Ga4As3Sb (space group Cm), Si substituting for Ga (site 3 of 8), 1 in 24 / DFT-HSE06 / calculated gap between filled and empty levels: 0.000 eV
FeAl5 (space group I4/mcm), neutral Al-on-Fe antisite, 24-atom cell / DFT-r2SCAN / density of states within about 0.4 eV of the Fermi level: 0.370 states/eV per atom
AuNi5Te8 (space group I-4m2), neutral Ni vacancy (6-fold site), 28-atom cell, from the pure elements / PET-OMat-S (machine-learned potential) / formation energy: 1.2 eV
ZnNiCoGe(110) slab (space group F-43m, #216), film 8.1 angstroms in thickness / BEEF-vdW / magnetic moment: 0.0 μB/atom
OsPuB4(010) slab (space group Cmmm, #65), film 4.7 angstroms in thickness / DFT-PBEsol (remark: not the ground state) / surface energy: 3.0 J/m2
BiSnAg2Te4 (space group P2/m, #10) / DFT-HSE06 / density of states within about 0.4 eV of the Fermi level: 0.224 states/eV per atom
Co3Mn3Si2(11-20) slab (space group R3m, #160), film 7.9 angstroms in thickness / DFT-HSE06 (remark: doubtful: it includes the strain energy of another functional's geometry) / surface energy: 1.7 J/m2
AgCu5Ti4 (space group Cmmm, #65) / HISS (remark: doubtful) / volume: 15 Å³/atom
MgBeCd2Te4 (space group Cm) / DFT-r2SCAN / calculated widest gap near the Fermi level: 1.898 eV / calculated gap between filled and empty levels: 1.898 eV
BiCuAuIn (space group P3m1, #156), neutral carbon at an interstitial site (C_i), 36-atom supercell / r²SCAN-L / density of states within about 0.4 eV of the Fermi level: 0.373 states/eV per atom
Ni7Cr (space group P4/mmm, #123), vanadium substitutional on chromium, site fraction 1/4 / DFT-PBEsol (remark: doubtful) / substitution energy: -1.0 eV
ZnSrC2N4 (space group P21/m, #11), neutral zinc vacancy (V_Zn), 32-atom supercell, elemental reference states / DFT-PBEsol (remark: doubtful) / formation energy: 4.5 eV
In3Sr9O2 (space group P-3, #147), lead substitutional on indium (Pb_In) (site 1 of 2), site fraction 1/9 / WC / density of states within about 0.4 eV of the Fermi level: 0.756 states/eV per atom
PbAt2 (space group P63mc, #186), 2D sheet, 4 ML / SCAN / ionization potential: 5.9 eV
PtSr2I(001) slab (space group P21/m, #11), film 9.0 angstroms in thickness / DFT-r2SCAN / surface energy: 0.2 J/m2
LaPdGeN (space group P4/nmm), (100) surface, 5.9 Å film / DFT-HSE06 / density of states within about 0.2 eV of the Fermi level: 0.354 states/eV per atom